First-principles data

Formula	Space group	System	Method	Mean nearest-neighbour (NN) spacing [Å]	Slab thickness between the outermost nuclei [Å]	Shortest nearest-neighbor distance [Å]
L10 NiPt	P4/mmm, #123	(110) surface plane, 9.5 Å thick film	PBEsol	2.565	7.536	2.540